First-principles data

Formula & Space group & System & Theory & Remark & Result \\
\hline
B2 MnPd & - & Bi-on-Mn substitution, 1-in-16 replacement & N12 & - & density of states within about 0.4 eV of the Fermi level 0.717 states/eV per atom; spin polarisation near the Fermi level 0.28 %; net spin moment of the cell 3.529 μB; largest spin moment on one atom 3.707 μB \\
HfIrCoIn & F-43m & - & PBEsol & - & lattice constant a 6.332 Å; density 14.25 g/cm³; mean distance to the nearest neighbour 2.742 Å; shortest distance between two atoms 2.742 Å \\
orthorhombic Tl₂Cu₂SnSe₄ & #42 & - & r2SCAN & - & lattice constant a 11.15 Å; lattice constant b 11.88 Å; lattice constant c 6.793 Å \\
Ge-III & - & W substitutional (site 1 of 2), 1-in-48 replacement & PBEsol & doubtful: the moment doesn't fit the electron count, so bands are partly filled on this k-mesh & computed gap between filled and empty levels 0.000 eV \\
monoclinic Ta₂Pt₄Ni₃ & #12 & - & SG4 & - & density of states within about 0.2 eV of the Fermi level 0.778 states/eV per atom \\
tetragonal CeRu₂P₂ & #139 & neutral Ru vacancy, 25-atom cell, chemical potentials of the pure elements & r²SCAN-L & doubtful: it includes the strain energy of another functional's geometry & defect formation energy 1.04 eV \\
orthorhombic RbAlS₂ & #40 & I-on-S substitution (5-fold site), 1-in-16 replacement & LDA & - & net spin moment of the cell 1.002 μB; largest spin moment on one atom 0.111 μB \\
V2AgO6 & P-1 & (110) surface, 9.9 Å film & HSE06 & - & computed band gap 1.78 eV \\
cubic ScIrCoIn(110) surface & #216 & 6.7-Å-thick slab & HSE06 & - & computed band gap 0.00 eV \\
SrPtAl2Si & I4mm & - & LDA & - & density of states within about 0.4 eV of the Fermi level 0.352 states/eV per atom \\
HfCo2Ni2Ga3 & P-4m2 & - & PBEsol & - & computed band gap 0.00 eV \\
Ca2Rh4InSb3 & C222 & Bi substituting for Sb (4-fold site), 1 in 9 & AM05 & doubtful: it includes the strain energy of another functional's geometry & substitution energy 0.82 eV \\
monoclinic TiSTe & #10 & free-standing 2D crystal, 4-layer & HSE06+D3(BJ) & doubtful & work function 5.09 eV \\
monoclinic La₃Au₂Si₄(110) surface & #12 & 7.9-Å-thick slab & HSE12 & - & work function 3.15 eV \\
hexagonal HfMoSi & #189 & - & PBEsol & - & energy of formation -0.68 eV/atom \\
monoclinic Co₃NiGe₈ & #5 & - & HSE06 & - & density of states within about 0.4 eV of the Fermi level 0.239 states/eV per atom \\
Cu6MnWSe8 & P-4m2 & Bi substituting for Se (next to 3 Cu and 1 Mn), 1 in 16 & HSE06 & doubtful & computed widest gap near the Fermi level 0.256 eV; computed gap between filled and empty levels 0.256 eV; net spin moment of the cell 5 μB; largest spin moment on one atom 3.984 μB \\
hexagonal ScIr₆Si₄ & #187 & neutral Ir vacancy (11-fold site), 33-atom host supercell & r2SCAN & - & mean outward shift of the defect site's first shell of neighbours -0.051 Å; largest shift of a host atom 0.175 Å \\
CsCl-type RhAl & - & Pt-on-Rh substitution, 1-in-16 replacement & AM05 & doubtful: it includes the strain energy of another functional's geometry & substitution energy 0.44 eV \\
tetragonal Ti₅MoCu₂(100) surface & #139 & 11.1-Å-thick slab & r²SCAN+SOC & - & work function 4.24 eV \\
monoclinic Sc₃HfAl₈ & #8 & neutral Al vacancy (site 2 of 4), 36-atom cell, chemical potentials of the pure elements & HSE06 & doubtful: it includes the strain energy of another functional's geometry & defect formation energy 2.26 eV \\
YNbSi & P4/nmm & Sc substituting for Nb, 1 in 8 & LDA & - & density of states within about 0.4 eV of the Fermi level 0.834 states/eV per atom \\
Co4Se4Br3Cl & P1 & - & r²SCAN+rVV10 & doubtful & hole mass (harmonic mean over directions) 2.243 m_e \\
Ti4AlSnC2 & P-6m2 & - & HSE06 & - & density of states within about 0.2 eV of the Fermi level 0.269 states/eV per atom \\
tetragonal TiTaGe(001) surface & #139 & 14.1-Å-thick slab & r²SCAN+SOC & - & computed band gap 0.00 eV \\
orthorhombic Ba₃Ge₄(010) surface & #71 & 5.0-Å-thick slab & HISS & - & computed band gap 0.00 eV \\
trigonal FeCo₃Ni₈ & #162 & - & PBEsol+SOC & - & net moment 1.05 μB/atom \\
La₄GeSb & - & film, in (001) orientation,, roughly 9 angstroms thick, using the ordered phase's crystallographic axes & LDA & - & work function 3.82 eV \\
tetragonal Co₄Ni₅(100) surface & #139 & 11.0-Å-thick slab & MEAM (force field) & - & surface energy 2.00 J/m2 \\
tetragonal Mg₂CdZnO₄ & #123 & neutral Mg vacancy (site 1 of 2), 32-atom cell, chemical potentials of the pure elements & PBEsol & - & defect formation energy 7.20 eV \\
trigonal Mn₂NiO₈ & #147 & - & r2SCAN & doubtful: it includes the strain energy of another functional's geometry & energy of formation -1.16 eV/atom \\
rhombohedral Te₄O₉ & #148 & Nb-on-Te substitution (6-fold site), 1-in-8 replacement & r²SCAN+rVV10 & - & lattice constant a 9.401 Å; lattice constant c 14.19 Å; mean distance from the doped site to its 6 nearest neighbours 1.977 Å; change in volume per atom -0.382 % \\